- gaseous La(OMe)3⁺, doublet, cation of: trimethoxolanthanum: ωB97X-D3(BJ) Hirshfeld charge on La 1.20 e, algebraically smallest sum of Hirshfeld atomic charges over one CH₃O ligand -0.24 e, most positive Hirshfeld (stockholder) charge on a coordinated methoxy group 0.28 e, Hirshfeld spin population on the La atom 0.01, lowest Hirshfeld spin density on a single methoxy group 0.01, highest net spin population on one methoxy moiety from Hirshfeld partitioning 0.97
- gaseous LaI2(OH)⁺, doublet, rearranged, cation of: hydroxodiiodolanthanum: ωB97X-D3(BJ) Hirshfeld charge on La 1.11 e, Hirshfeld charge q(I) per atom 0.06 e, Hirshfeld spin population on the La atom 0.01, Hirshfeld spin population on each I atom 0.49
- gaseous LaHCl2⁻, doublet, anion of: dichlorohydridolanthanum: ωB97X-D3(BJ) Hirshfeld charge on La 0.16 e, Hirshfeld charge on H -0.31 e, Hirshfeld charge q(Cl) per atom -0.42 e, Hirshfeld spin population on the La atom 0.96, Hirshfeld spin population on the H atom 0.01, Hirshfeld spin population on each Cl atom 0.01
- gaseous LaOBr⁻, doublet, anion of: bromooxolanthanum: ωB97X-D3(BJ) Hirshfeld charge on La 0.13 e, Hirshfeld charge on O -0.67 e, Hirshfeld charge on Br -0.46 e, Hirshfeld spin population on the La atom 0.98, Hirshfeld spin population on the O atom 0.00, Hirshfeld spin population on the Br atom 0.01
- gaseous La(SMe)3⁻, doublet, anion of: tris(methanethiolato)lanthanum: ωB97X-D3(BJ) Hirshfeld charge on La 0.14 e, Hirshfeld charge on each methanethiolato ligand -0.38 e, Hirshfeld spin population on the La atom 0.90, Hirshfeld spin population on each methanethiolato ligand 0.03
- gaseous LaH3⁺, doublet, rearranged, cation of: lanthanum trihydride: ωB97X-D3(BJ) Hirshfeld charge on La 1.12 e, lowest H Hirshfeld atomic charge -0.22 e, max. Hirshfeld charge on one H atom 0.05 e, Hirshfeld spin population on the La atom 0.91, minimum Hirshfeld atomic spin population ρs(H) 0.00, highest hydrogen atomic spin population (Hirshfeld) 0.04
- gaseous LaOBr⁺, doublet, cation of: bromooxolanthanum: ωB97X-D3(BJ) Hirshfeld charge on La 1.40 e, Hirshfeld charge on O -0.26 e, Hirshfeld charge on Br -0.14 e, Hirshfeld spin population on the La atom 0.04, Hirshfeld spin population on the O atom 0.93, Hirshfeld spin population on the Br atom 0.03
- gaseous La(CF3)2⁺, singlet, rearranged, cation of: bis(trifluoromethyl)lanthanum: ωB97X-D3(BJ) Hirshfeld charge on La 1.12 e